DFT results

Zr2Co2BiSb (P-4m2), superlattice period 1 + 1 by DFT-r2SCAN -> hole mass (harmonic mean over directions) 1.227 m_e
Ca3SeC3 (Cmmm), uniaxial [010] strain of +0.5% by vdW-DF-C09 -> calculated band gap 0.36 eV